{"compound": "InAlN2", "space_group": "P3m1", "system": "+0.5% uniaxial strain along [0001]", "method": "MACE-MPA-0 (machine-learned potential)", "volume [Å³/atom]": 13.2}